First-principles data

DFT (PBEsol) run on SnSi4C5 in Cm, -0.5% uniaxial strain along [010] finished: unit cell dimension a = 10.52 Å, b = 3.150 Å, c = 7.786 Å, density = 4.297 g cm⁻³, average distance from each atom to its closest neighbor = 1.904 Å, shortest center-to-vertex distance in the C coordination polyhedron = 1.855 Å
DFT-LDA run on Bi2CoGeO6 in R3, #146, biaxially strained by -0.75% in the (0001) plane finished: unit cell dimension a = 5.451 Å, c = 13.36 Å, density = 9.354 g cm⁻³, average distance from each atom to its closest neighbor = 1.995 Å, shortest center-to-vertex distance in the Ge coordination polyhedron = 1.869 Å, longest Ge–X distance (X = first-shell neighbor) = 1.941 Å
DFT (PBE) run on intermetallic Au4Zn in R-3m, #166, biaxially strained by -1.2% in the (0001) plane finished: unit cell dimension a = 2.894 Å, c = 35.52 Å, density = 16.50 g cm⁻³, average distance from each atom to its closest neighbor = 2.803 Å, shortest center-to-vertex distance in the Zn coordination polyhedron = 2.742 Å, longest Zn–X distance (X = first-shell neighbor) = 2.894 Å
DFT (PBE) run on intermetallic Ag3Cu9Sn4 in Pm, #6 finished: unit cell dimension a = 5.770 Å, b = 4.450 Å, c = 9.903 Å, density = 8.950 g cm⁻³, average distance from each atom to its closest neighbor = 2.685 Å, angle β between the conventional lattice vectors a and c = 91.07 °